Computed values

Task: estimate the r2SCAN+rVV10 result for the added Co atom (originally bonded to 4 Cl) carrying 1 DME (DME = 1,2-dimethoxyethane) on CoCl2(10-14) with a single CoCl2 unit added (1.49 nm² cell).
Answer: Bader charge on Co 1.20 e, Σq_Bader over the ligands 0.11 e, distance the Co atom is displaced outwards 0.58 Å, shortest bond length between the Co atom and the surface 2.21 Å and remaining back-bond count of the Co atom to the surface 3

Task: estimate the r2SCAN result for the Co_i defect in ordered In0.25Al0.75As [P-43m] (an ordered alloy).
Answer: Bader charge of the Co atom in charge state +2 0.50 e, Bader charge of the Co atom in charge state +1 0.18 e, Bader charge of the Co atom in charge state 0 -0.30 e and Bader charge of the Co atom in charge state -1 -0.66 e

Q: What does HSE06 give for Co on W's site beside O on Se's site in free-standing monolayer 2H-WSe2 (remark: such sites, shapes and spins missed their lab check)?
A: The q_Bader(Co), charge state -1 is 0.89 e, the dNN(O–W), q = -1 is 1.96 Å, the q_Bader(O), charge state -1 is -1.15 e, the net magnetic moment from spin at q = -2 is 5 Bohr magnetons, the dNN(Co–O), q = -2 is 2.18 Å and the q_Bader(Co), charge state -2 is 0.93 e.

Q: What does r2SCAN give for Co on C's site in Si2CN4 [Aea2]?
A: The Bader charge of the Co atom in charge state 0 is 1.21 e, the Bader charge of the Co atom in charge state -2 is 0.88 e and the Bader charge of the Co atom in charge state -3 is 0.95 e.

Task: estimate the r2SCAN result for the Co_Al defect in ordered Ga0.25Al0.75P [P-43m] (an ordered alloy).
Answer: Bader charge of the Co atom in charge state +1 0.45 e and Bader charge of the Co atom in charge state -1 0.62 e